HISS run on orthorhombic Nb3MoCN2 (space group No. 71), (100) surface, film thickness 4.4 Å (remark: doubtful) finished: density of states within about 0.2 eV of the Fermi level = 0.246 states/eV per atom
r2SCAN+SOC run on orthorhombic PtSi2 (space group No. 58), (001) surface, film thickness 12.5 Å finished: density of states within about 0.2 eV of the Fermi level = 0.459 states/eV per atom
DFT-HSE06 run on Ta2Al (space group I4/mcm), (101) surface, 17.8 Å film finished: density of states within about 0.2 eV of the Fermi level = 0.490 states/eV per atom
SOGGA run on hexagonal Hf2CBi (space group No. 194), (11-20) surface, film thickness 8.5 Å (remark: doubtful) finished: density of states within about 0.2 eV of the Fermi level = 0.479 states/eV per atom